Calculated properties

[LAK ΔSCF on r2SCAN geometries] amorphous GaZnO_x (Ga/Zn = 1/1), Zn atom (with a share of the trapped electrons; neighbours O at 1.98, 1.98 and 2.28 Å; nearest metal Ga at 2.38 Å; 2.39 Å from the defect) at interstitial H (charge -1; as a hydroxyl; nearest metals Ga at 2.3 Å, Zn at 2.4 Å, Zn at 2.6 Å, Zn at 2.7 Å and Zn at 2.9 Å) (remark: not checked against measurements; a learned potential made the glass; metals trap two of the electrons; without the cell's charged background, about 0.2 eV higher per unit of positive charge): Zn 2p core-level shift (CLS) from the mean Zn binding energy in the pristine film = -0.18 eV